Calculated properties

Crystal	Space group	System	Method	Result
V4WCN4	P3m1	on the lattice of Nb4WCN4	DFT (PBEsol)	mean nearest-neighbour distance 2.162 angstrom; ⟨d⟩ from the V site to its 6 NNs 2.222 angstrom
HfSSe	-	atomically thin sheet	DFT (PBEsol)	mean nearest-neighbour distance 2.574 angstrom; thickness d from the bottommost to the topmost atom 3.018 angstrom; unit cell dimension a 3.656 angstrom; ⟨d⟩ from the Hf site to its 6 NNs 2.596 angstrom
Mg2ZrSiO6	R3	cell parameters taken from Mg2TiSiO6	r2SCAN meta-GGA	mean nearest-neighbour distance 1.848 angstrom; ⟨d⟩ from the Zr site to its 6 NNs 2.092 angstrom
ordered HgS0.6Se0.4	I-4m2	cell parameters taken from Cd5S3Se2	r2SCAN meta-GGA	mean nearest-neighbour distance 2.583 angstrom; ⟨d⟩ from the Hg site to its 4 NNs 2.592 angstrom
AlCl3	-	atomically thin sheet, biaxial strain ε∥ = +2%	DFT (PBE)	mean nearest-neighbour distance 2.362 angstrom; thickness d from the bottommost to the topmost atom 2.665 angstrom; shortest Cl nearest-neighbour distance 2.362 angstrom; maximum first-shell Cl–neighbour separation r_max 2.362 angstrom
LaPt2GeSn	Pmm2	uniaxially strained by +3% along [001], zero transverse strain	DFT (PBEsol)	mean nearest-neighbour distance 2.736 angstrom; shortest Ge nearest-neighbour distance 2.490 angstrom; maximum first-shell Ge–neighbour separation r_max 2.643 angstrom
Al2B2N3As	Amm2	cell parameters taken from Al2B2N3P	DFT (PBE)	mean nearest-neighbour distance 1.774 angstrom; ⟨d⟩ from the As site to its 2 NNs 1.917 angstrom
Ag2H2OSe	Pm	cell parameters taken from Ag2H2OS	DFT (PBEsol)	mean nearest-neighbour distance 1.560 angstrom; average distance from the Se site to the atoms in its nearest-neighbour shell 1.528 angstrom